Simulation summary

PBEsol on HSE06 geometries predicts that a Ga substitutional on Si neighboring F in an interstitial position in 4H-SiC [No. 186] (4H polytype, charge -1, spin 1/2, on the hexagonal site of Si, about C1 symmetry, nucleus: C with 3 Si at 1.83 to 1.89 Å, with the most spin) (remark: this charge is never the stable one) has an isotropic ¹³C hyperfine coupling constant of 45.2 MHz, a b(¹³C) (where A∥ = a + 2b) of 47.3 MHz and a N↑ − N↓ in the atom's Voronoi cell of 0.512 electrons.